Calculated properties

At the r²SCAN ΔSCF on HSE06 geometries level, a Zn atom (bonded to 3 O at 1.93 to 2.09 Å and 1 N at 1.95 Å; bonded to the added N; 1.4 Å into the amorphous InGaZnO4 from the interface) at an O vacancy with added N (charge -1; 2.2 Å into the amorphous InGaZnO4 from the interface) in a stack of a-SiO2/a-InGaZnO4 stack (model 2) (remark: atoms' shifts narrowly missed their lab check; one small model of the interface; includes a wider rearrangement of the stack) shows a Zn 2p core-level shift with respect to the mean binding energy in the interior of a-InGaZnO4 without the defect of -0.20 eV.
At the DD-PBE0 on r²SCAN geometries level, an additional Cd atom in porous low-k organosilicate (SiCOH) containing two CH3 groups for every three Si (q = +1, midgap Fermi level, mean over the most stable site in each supercell) (remark: not checked against measurements; the glass is a bond-switching model) shows an E_sol vs. isolated Cd atom of 0.36 eV.
At the r²SCAN-D4//ωB97X-D3(BJ) level, the vapor-phase conversion of Pt(CH3)2(CO)2 and GeH4 into PtH(CH3)(CO)2 and GeH3CH3 by exchange of ligands (remark: not checked against measurements) shows a ΔH_rxn at 298 K of -26.2 kJ mol⁻¹.
According to HSE06 on r²SCAN geometries, an O atom (bonded to 1 In and 2 Zn; 3.32 Å from the defect) at an O vacancy (charge 0; the missing O was bonded to 1 Ga and 2 Zn; nearest metals Ga at 1.4 Å, Zn at 1.5 Å, Zn at 2.1 Å, Zn at 3.1 Å and In at 3.5 Å) in amorphous oxide with a metal composition of In:Ga:Zn = 2:1:3 (remark: such values missed their lab check; a learned potential made the glass) has an electric quadrupole coupling constant C_Q of the O-17 nucleus of 6.30 MHz.
At the r²SCAN on r²SCAN+rVV10 geometries level, HfS2, P-3m1 phase, with 2.08% of Hf replaced by Re (3.1 × 10^20 cm^-3) (layered crystal in bulk form, neutral dopant superlattice, r2SCAN+rVV10 cell parameters of the undoped host, SOC excluded) (remark: not checked against measurements; the conduction band edge is ill-defined) shows a ΔE on doping of the lowest split CBM level (minority spin) of -0.139 eV, a minority-spin spectral weight of the lowest CBM sublevel of 45 %, a minority-spin CB edge shift (doped − undoped), second-lowest split level of 0.051 eV and a spectral weight of the second-lowest minority-spin level derived from the conduction-band edge of 49 %.
At the DFT-HSE06 level, wurtzite ZnO with Li on 4.17% of the cation sites and compensating vacancies on 2.08% of the O sites (stress-free, one quasi-random Zn46Li2O47 cell, single domain) (remark: not checked against measurements) shows an elastic stiffness constant C11 of 197 GPa, an elastic stiffness constant C12 of 111 GPa, an elastic stiffness constant C13 of 96 GPa, an elastic stiffness constant C33 of 199 GPa and an elastic stiffness constant C44 of 40 GPa.
According to RPBE ΔSCF on r²SCAN+rVV10 geometries, a Cl atom (bonded to In, and to Ir of the surface; one of 2 alike) of intact adsorbed InCl3 on O-covered Ir(111) (0.25 ML, fcc sites, 2×2) (adsorption density 0.98 nm⁻²) (remark: not checked against measurements; partly dissociated, with a bond stretched by over 18%) has a Cl 2p3/2 BE shift (after adding the work function of the surface without adsorbates, reference: Cl attached to In in InCl3 vapor) of -2.81 eV.
At the HISS level, interstitial O near the interface of monoclinic HfO2(001) on amorphous SiO2 (2.1 Å into the monoclinic HfO2 from interface 1, bonded to 1 O at charge +2, bonded to 1 Hf + 2 Si at charge -2, Fermi level at the VBM of monoclinic HfO2, against O2 molecules) (remark: one site in one model; not checked against measurements) shows an E_form(q = -1) of 3.93 eV.